Computed values

Q: What does r2SCAN+rVV10 on rev-vdW-DF2 geometries give for an ordered monolayer of the carboxylic acid C13H10O2 (R-COOH → RCOO* + ½ H2, R = biphenyl-4-yl) on clean TiN(100) surface (molecular coverage 3.74 nm⁻², 1 per periodic cell) (remark: this kind of calculation missed its lab check; such changes were mostly too negative)?
A: The ΔΦ is -0.04 eV.

Q: What does BEEF-vdW on rev-vdW-DF2 geometries give for an ordered monolayer of the thiol C4H10S (R-SH → RS* + H*, R = butyl, H* on a surface anion) on bare rutile TiO2(110) (molecular coverage 3.49 nm⁻², 2 per periodic cell) (remark: this kind of calculation missed its lab check; sensitive to the slab's thickness; such changes were mostly too negative; protons moved, so the layer isn't quite the equation's product)?
A: The work function change upon coating (vacuum level shift, no band bending) is -1.21 eV.

Q: What does r2SCAN+rVV10 on rev-vdW-DF2 geometries give for an ordered monolayer of the phosphonic acid C4H11O3P (R-PO(OH)2 → RPO3H* + ½ H2, R = butyl) on clean Ta(110) single-crystal surface (molecular coverage 4.35 nm⁻², 1 per periodic cell) (remark: this kind of calculation missed its lab check; such changes were mostly too negative)?
A: The ΔΦ is -2.70 eV.

Task: estimate the r2SCAN+rVV10 on rev-vdW-DF2 geometries result for an ordered monolayer of the phosphonic acid C11H26NO3P (R-PO(OH)2 → RPO3H* + ½ H2, R = 11-aminoundecyl) on clean Cu(111) single-crystal surface (molecular coverage 5.21 nm⁻², 2 per periodic cell) (remark: this kind of calculation missed its lab check; such changes were mostly too negative).
Answer: ΔΦ -1.00 eV

Q: What does rev-vdW-DF2 give for an ordered monolayer of the alcohol C8H18O (R-OH → RO* + H*, R = octyl, H* on a surface anion) on bare α-Al2O3(0001) slab (molecular coverage 3.41 nm⁻², 2 per periodic cell) (remark: this kind of calculation missed its lab check; such changes were mostly too negative; protons moved, so the layer isn't quite the equation's product; a surface atom has sunk, which raises the work function, and another form may be as low)?
A: The work function change upon coating (vacuum level shift, no band bending) is -0.41 eV.

Task: estimate the r2SCAN+rVV10 on rev-vdW-DF2 geometries result for an ordered monolayer of the carboxylic acid C13H26O2 (R-COOH → RCOO* + ½ H2, R = dodecyl) on clean Mo(110) single-crystal surface (molecular coverage 3.58 nm⁻², 1 per periodic cell) (remark: this kind of calculation missed its lab check; such changes were mostly too negative; a carboxylate has bent over, and binds through its carbon too).
Answer: ΔΦ -1.00 eV

Q: What does rev-vdW-DF2 give for an ordered monolayer of the alkene C12H7F17 (Ge-H* + R-CH=CH2 → Ge-CH2CH2R*, R = 1H,1H,2H,2H-perfluorodecyl) on H-passivated Ge(100)-2×1 surface with H–Ge–Ge–H dimers (molecular coverage 3.13 nm⁻², 2 per periodic cell) (remark: this kind of calculation missed its lab check; such changes were mostly too negative)?
A: The work function change upon coating (vacuum level shift, no band bending) is 0.50 eV.

Task: estimate the optB88-vdW on rev-vdW-DF2 geometries result for an ordered monolayer of the thiol C10H5F17S (R-SH → RS* + H*, R = 1H,1H,2H,2H-perfluorodecyl, H* on a surface anion) on clean monoclinic HfO2(001) (molecular coverage 2.53 nm⁻², 2 per periodic cell) (remark: this kind of calculation missed its lab check; such changes were mostly too negative).
Answer: work function change upon coating (vacuum level shift, no band bending) 0.02 eV

Q: What does optB88-vdW on rev-vdW-DF2 geometries give for an ordered monolayer of the sulfonic acid C18H38O3S (R-SO3H → RSO3* + H*, R = octadecyl, H* on a surface anion) on bare Cu2O(111) (3.23 molecules per nm², 1 per cell) (remark: this kind of calculation missed its lab check; such changes were mostly too negative; a non-stoichiometric surface may be more stable; includes a rearrangement of the surface)?
A: The work function change upon coating (vacuum level shift, no band bending) is -0.88 eV.

Q: What does BEEF-vdW on rev-vdW-DF2 geometries give for an ordered monolayer of the phosphonic acid C10H6F17O3P (R-PO(OH)2 → RPO3* + H2, R = 1H,1H,2H,2H-perfluorodecyl) on clean W(110) single-crystal surface (molecular coverage 3.54 nm⁻², 1 per periodic cell) (remark: this kind of calculation missed its lab check; such changes were mostly too negative)?
A: The ΔΦ is 0.43 eV.

Q: What does rev-vdW-DF2 give for an ordered monolayer of the thiol C12H26S (R-SH → RS* + H*, R = dodecyl, H* on a surface anion) on bare wurtzite ZnO(10-10) (3.98 molecules per nm², 2 per cell) (remark: this kind of calculation missed its lab check; such changes were mostly too negative)?
A: The work function change upon coating (vacuum level shift, no band bending) is -0.73 eV.

Task: estimate the optB88-vdW on rev-vdW-DF2 geometries result for an ordered monolayer of the silanetriol C2H8O3Si (O-H* + R-Si(OH)3 → O-Si(OH)2R* + H2O, R = ethyl) on α-cristobalite SiO2(101) with 4.9 single silanols per nm² (4.9 molecules per nm², 2 per cell) (remark: this kind of calculation missed its lab check; such changes were mostly too negative; the silanes aren't cross-linked).
Answer: work function change upon coating (vacuum level shift, no band bending) -0.18 eV